HBr on the AlN(0001) surface with 3/4 ML OH and 1/4 ML H$_{2}$O on the top Al atoms, molecular adsorbate, areal density 1.00 nm⁻² | HSE06-D3//r2SCAN+rVV10 (remark: not checked against measurements; the slab has an unscreened polarization field; the surface is metastable, as it has a lower form; at best metastable, as a reacted form is lower in r2SCAN+rVV10) | adsorption energy (negative if bound): -0.25 eV
0.5 ML O(3-fold hollow)/Mo(110)-(2×1), C atom (bonded to O and Ru) of intact adsorbed tricarbonyl(1,3-cyclohexadiene)ruthenium, coverage = 0.89/nm2 | PBEsol ΔSCF on r2SCAN+rVV10 geometries (remark: not checked against measurements; a bond of the surface opens) | core-level C 1s binding-energy shift (relative to C bonded to O and Ru in gaseous Ru(chd)(CO)3, after adding the adsorbate-free surface's work function): -1.61 eV
a-InGaZnO (In:Ga:Zn = 1:3:6), Ga atom (bonded to 4 O; 2.76 Å from the defect) at interstitial H (charge +1; as a hydroxyl; nearest metals Zn at 2.4 Å, Zn at 2.4 Å, Zn at 2.6 Å, Ga at 2.8 Å and Zn at 2.8 Å) | DFT (r2SCAN) (remark: such values missed their lab check; a learned potential made the glass; includes a lasting rearrangement of the glass) | quadrupole coupling C_Q of ⁷¹Ga: -8.1 MHz | field-gradient asymmetry η: 0.76
a single Os adatom on Ru(10-10) | DFT (PBEsol) (remark: functionals disagree on its spin) | energy change on exchange with a surface atom: -0.706 eV
In-Zn-O in the amorphous phase (In:Zn at. ratio 1:2), O atom (bonded to 1 In and 3 Zn; 2.40 Å from the defect) at an O vacancy (charge 0; the missing O was bonded to 2 In and 2 Zn; nearest metals Zn at 1.5 Å, Zn at 1.6 Å, In at 2.3 Å, In at 2.6 Å and Zn at 2.9 Å) | HSE06 on r2SCAN geometries (remark: such values missed their lab check; a learned potential made the glass) | quadrupole coupling C_Q of ¹⁷O: 1.84 MHz
[Ru(C$_{2}$H$_{6}$O$_{7}$P$_{2}$)(H$_{2}$O)$_{4}$]⁺(aq)/[Ru(C$_{2}$H$_{6}$O$_{7}$P$_{2}$)(H$_{2}$O)$_{4}$](aq) half-cell, ligand, in any protonation state: 1-hydroxyethane-1,1-diphosphonate | LC-ωPBE-D3(BJ)/SMD//B3LYP-D4 with no outer waters and a literature proton hydration energy (remark: the same calculation in ωB97M-V/SMD missed its lab check; the method's mean absolute error on like measurements is 0.44 V) | standard reduction potential vs SHE: 0.13 V
sapphire (Al$_{2}$O$_{3}$), pair made of La replacing Al and an O interstitial, charge +2, spin 1, about C1 symmetry, nucleus: La with 11 O at 2.11 to 3.06 Å, part of the defect, 4.18 Å from the atom with the most spin | r2SCAN on HSE06 geometries (remark: the isotropic part lacks core polarization) | isotropic ¹³⁹La hyperfine coupling a: 10.9 MHz | axial ¹³⁹La hyperfine coupling b (A∥ = a + 2b): 21.2 MHz
rutile TiO$_{2}$, F replacing O, total spin moment of 0 μB in the +1 charge state and 1 μB in the 0 charge state | DD-r2SCAN (remark: depends on the cell's size; the host also self-traps holes; such values missed their lab check) | vertical emission energy if radiative (hole capture at charge 0): 2.19 eV